| crystal | space group | theory | result |
|---|---|---|---|
| CsSrCrO$_4$ | P2$_1$/m | r²SCAN+U | per-atom electron population of the occupied Cs(5p) states 5.9; Cs 5p-band center vs. VBM (occupied states) -8.77 eV; per-atom electron population of the occupied Cr(3d) states 4.0; Cr 3d-band center vs. VBM (occupied states) -5.04 eV; per-atom electron population of the occupied O(2p) states 5.0; O 2p-band center vs. VBM (occupied states) -3.97 eV |
| Ba3Ir2NbO9 | P63/mmc | DFT-r2SCAN | per-atom electron population of the occupied O(2p) states 5.0; O 2p-band center vs. VBM (occupied states) -4.34 eV |
| Nb$_5$Pd$_4$Au | P4/mmm | DFT-r2SCAN | per-atom electron population of the occupied Nb(4d) states 4.2; Nb 4d-band center vs. E$_F$ (occupied states) -2.19 eV; per-atom electron population of the occupied Pd(4d) states 9.1; Pd 4d-band center vs. E$_F$ (occupied states) -3.71 eV; per-atom electron population of the occupied Au(5d) states 9.5; Au 5d-band center vs. E$_F$ (occupied states) -5.42 eV |
| C14H12O3 | P-1 | r²SCAN+rVV10 | per-atom electron population of the occupied C(2p) states 2.8; C 2p-band center vs. VBM (occupied states) -4.64 eV; per-atom electron population of the occupied H(1s) states 0.7; H 1s-band center vs. VBM (occupied states) -5.43 eV; per-atom electron population of the occupied O(2p) states 4.5; O 2p-band center vs. VBM (occupied states) -4.37 eV |
| ordered Sr$_{0.5}$Ca$_{1.5}$NI | P3m1 | DFT-r2SCAN | per-atom electron population of the occupied N(2p) states 4.9; N 2p-band center vs. VBM (occupied states) -0.40 eV; per-atom electron population of the occupied I(5p) states 5.7; I 5p-band center vs. VBM (occupied states) -3.08 eV |
| Y2Mo4Cu3C3 | C2/c | DFT-r2SCAN | per-atom electron population of the occupied C(2p) states 3.1; C 2p-band center vs. E$_F$ (occupied states) -4.63 eV |
| ScHfNiCu | F-43m | DFT-r2SCAN | per-atom electron population of the occupied Cu(3d) states 9.6; Cu 3d-band center vs. E$_F$ (occupied states) -3.67 eV |
| LaFeGe | P4/nmm | DFT-r2SCAN | per-atom electron population of the occupied Ge(4s) states 1.4; Ge 4s-band center vs. E$_F$ (occupied states) -8.97 eV; per-atom electron population of the occupied Ge(4p) states 3.1; Ge 4p-band center vs. E$_F$ (occupied states) -2.78 eV |
| Mg$_4$Pd$_2$Zn | P4/mmm | DFT-r2SCAN | per-atom electron population of the occupied Pd(4d) states 9.7; Pd 4d-band center vs. E$_F$ (occupied states) -3.26 eV; per-atom electron population of the occupied Zn(3d) states 10; Zn 3d-band center vs. E$_F$ (occupied states) -7.68 eV |
| ordered Mg$_{0.25}$Cd$_{0.75}$CO$_3$ | R$\bar{3}$ | DFT-r2SCAN | per-atom electron population of the occupied Cd(4d) states 10; Cd 4d-band center vs. VBM (occupied states) -6.36 eV; per-atom electron population of the occupied C(2p) states 1.4; C 2p-band center vs. VBM (occupied states) -6.40 eV; per-atom electron population of the occupied O(2p) states 4.9; O 2p-band center vs. VBM (occupied states) -3.62 eV |
| CsYPuI$_6$ | P312 | r²SCAN+U | per-atom electron population of the occupied Cs(5p) states 6.0; Cs 5p-band center vs. VBM (occupied states) -10.26 eV; per-atom electron population of the occupied Y(4d) states 1.7; per-atom electron population of the occupied Pu(6d) states 1.5; per-atom electron population of the occupied Pu(5f) states 5.9; Pu 5f-band center vs. VBM (occupied states) -0.42 eV |
| Fr$_3$LiIrO$_4$ | C2/c | DFT-r2SCAN | per-atom electron population of the occupied Ir(5d) states 6.7; Ir 5d-band center vs. VBM (occupied states) -3.61 eV; per-atom electron population of the occupied O(2p) states 5.1; O 2p-band center vs. VBM (occupied states) -2.85 eV |
| Y$_2$CoCu | Amm2 | DFT-r2SCAN | per-atom electron population of the occupied Y(4d) states 2.2; Y 4d-band center vs. E$_F$ (occupied states) -1.78 eV; per-atom electron population of the occupied Co(3d) states 7.9; Co 3d-band center vs. E$_F$ (occupied states) -1.77 eV; per-atom electron population of the occupied Cu(3d) states 9.7; Cu 3d-band center vs. E$_F$ (occupied states) -3.40 eV |
| BaSrZnTe$_3$ | Pnma | r²SCAN+rVV10 | per-atom electron population of the occupied Ba(5p) states 6.0; Ba 5p-band center vs. VBM (occupied states) -13.13 eV; per-atom electron population of the occupied Zn(3d) states 10; Zn 3d-band center vs. VBM (occupied states) -6.79 eV; per-atom electron population of the occupied Te(5s) states 1.9; Te 5s-band center vs. VBM (occupied states) -10.25 eV |
| Ba3Pd2Bi3 | Cmcm | r²SCAN+rVV10 | per-atom electron population of the occupied Ba(5p) states 6.0; Ba 5p-band center vs. E$_F$ (occupied states) -13.69 eV; per-atom electron population of the occupied Pd(4d) states 9.5; Pd 4d-band center vs. E$_F$ (occupied states) -2.41 eV; per-atom electron population of the occupied Bi(6s) states 1.8; Bi 6s-band center vs. E$_F$ (occupied states) -10.51 eV |
| La$_4$Rh$_2$Pd$_5$ | P2/m | DFT-r2SCAN | per-atom electron population of the occupied Pd(4d) states 9.3; Pd 4d-band center vs. E$_F$ (occupied states) -3.03 eV |
| orthorhombic K2PdPtO4 | Amm2, #38 | DFT-r2SCAN | per-atom electron population of the occupied K(3p) states 6.0; K 3p-band center vs. VBM (occupied states) -12.81 eV; per-atom electron population of the occupied Pd(4d) states 8.4; Pd 4d-band center vs. VBM (occupied states) -2.41 eV; per-atom electron population of the occupied Pt(5d) states 7.8; Pt 5d-band center vs. VBM (occupied states) -3.25 eV |
| La$_7$CoBr$_{12}$ | R$\bar{3}$ | r²SCAN+rVV10 | per-atom electron population of the occupied Br(4p) states 5.3; Br 4p-band center vs. VBM (occupied states) -4.98 eV |
| K$_3$Ce$_3$PuS$_8$ | R$\bar{3}$m | r²SCAN+rVV10 | per-atom electron population of the occupied Pu(5f) states 5.2; Pu 5f-band center vs. E$_F$ (occupied states) -1.05 eV; per-atom electron population of the occupied S(3p) states 4.7; S 3p-band center vs. E$_F$ (occupied states) -2.63 eV |
| PdPtCu$_2$ | P4/mmm | DFT-r2SCAN | per-atom electron population of the occupied Pd(4d) states 9.5; Pd 4d-band center vs. E$_F$ (occupied states) -2.38 eV; per-atom electron population of the occupied Pt(5d) states 9.2; Pt 5d-band center vs. E$_F$ (occupied states) -2.82 eV; per-atom electron population of the occupied Cu(3d) states 9.7; Cu 3d-band center vs. E$_F$ (occupied states) -2.10 eV |
| TbRuB$_2$ | Pnma | DFT-r2SCAN | per-atom electron population of the occupied Tb(5d) states 2.1; Tb 5d-band center vs. E$_F$ (occupied states) -2.83 eV; per-atom electron population of the occupied Ru(4d) states 7.1; Ru 4d-band center vs. E$_F$ (occupied states) -2.75 eV; per-atom electron population of the occupied B(2p) states 2.4; B 2p-band center vs. E$_F$ (occupied states) -3.88 eV |
| Zn(O2)F2 | P2/c | r²SCAN+rVV10 | per-atom electron population of the occupied Zn(3d) states 10; Zn 3d-band center vs. VBM (occupied states) -4.52 eV; per-atom electron population of the occupied O(2p) states 3.7; O 2p-band center vs. VBM (occupied states) -4.63 eV; per-atom electron population of the occupied F(2p) states 5.8; F 2p-band center vs. VBM (occupied states) -4.25 eV |
| Ni$_2$Pd$_4$As$_3$ | Amm2 | DFT-r2SCAN | per-atom electron population of the occupied As(4p) states 3.6; As 4p-band center vs. E$_F$ (occupied states) -5.09 eV |
| Ba$_3$In$_3$Ga$_8$ | Immm | DFT-r2SCAN | per-atom electron population of the occupied Ga(4s) states 1.2; Ga 4s-band center vs. E$_F$ (occupied states) -6.08 eV; per-atom electron population of the occupied Ga(4p) states 2.2; Ga 4p-band center vs. E$_F$ (occupied states) -2.94 eV |
| VCo$_2$Cu | Fm$\bar{3}$m | DFT-r2SCAN | per-atom electron population of the occupied V(3d) states 4.0; V 3d-band center vs. E$_F$ (occupied states) -2.17 eV; per-atom electron population of the occupied Co(3d) states 7.8; Co 3d-band center vs. E$_F$ (occupied states) -2.44 eV; per-atom electron population of the occupied Cu(3d) states 9.7; Cu 3d-band center vs. E$_F$ (occupied states) -3.23 eV |
| TlBa$_2$InO$_5$ | Ima2 | DFT-r2SCAN | per-atom electron population of the occupied In(5s) states 0.6; In 5s-band center vs. VBM (occupied states) -5.24 eV; per-atom electron population of the occupied In(5p) states 0.8; In 5p-band center vs. VBM (occupied states) -3.25 eV; per-atom electron population of the occupied O(2p) states 5.1; O 2p-band center vs. VBM (occupied states) -1.81 eV |
| Y$_5$Co$_2$Ag$_2$ | P$\bar{1}$ | DFT-r2SCAN | per-atom electron population of the occupied Y(4d) states 2.1; Y 4d-band center vs. E$_F$ (occupied states) -1.60 eV; per-atom electron population of the occupied Co(3d) states 7.9; Co 3d-band center vs. E$_F$ (occupied states) -1.89 eV; per-atom electron population of the occupied Ag(4d) states 9.7; Ag 4d-band center vs. E$_F$ (occupied states) -5.26 eV |
| CaCuP$_2$ | Fmm2 | DFT-r2SCAN | per-atom electron population of the occupied Cu(3d) states 9.7; Cu 3d-band center vs. E$_F$ (occupied states) -3.27 eV; per-atom electron population of the occupied P(3p) states 4.1; P 3p-band center vs. E$_F$ (occupied states) -3.06 eV |
| Sr$_2$Cu$_3$Zn | Fmmm | DFT-r2SCAN | per-atom electron population of the occupied Cu(3d) states 9.9; Cu 3d-band center vs. E$_F$ (occupied states) -2.95 eV; per-atom electron population of the occupied Zn(3d) states 10; Zn 3d-band center vs. E$_F$ (occupied states) -7.54 eV |
| Bi$_3$MnO$_7$ | Pm | r²SCAN+U | per-atom electron population of the occupied Bi(6s) states 1.7; Bi 6s-band center vs. VBM (occupied states) -8.41 eV; per-atom electron population of the occupied Bi(6p) states 1.3; Bi 6p-band center vs. VBM (occupied states) -4.09 eV; per-atom electron population of the occupied Mn(3d) states 4.8; Mn 3d-band center vs. VBM (occupied states) -4.15 eV |
| Sc2CSb | R-3m | DFT-r2SCAN | per-atom electron population of the occupied Sc(3d) states 1.8; per-atom electron population of the occupied C(2p) states 3.5; C 2p-band center vs. E$_F$ (occupied states) -2.29 eV; per-atom electron population of the occupied Sb(5s) states 1.7; Sb 5s-band center vs. E$_F$ (occupied states) -9.69 eV; per-atom electron population of the occupied Sb(5p) states 3.6 |
| Zr4NiIr | I422 | DFT-r2SCAN | per-atom electron population of the occupied Zr(4d) states 3.1; Zr 4d-band center vs. E$_F$ (occupied states) -1.68 eV; per-atom electron population of the occupied Ni(3d) states 8.8; Ni 3d-band center vs. E$_F$ (occupied states) -2.18 eV; per-atom electron population of the occupied Ir(5d) states 8.0; Ir 5d-band center vs. E$_F$ (occupied states) -3.42 eV |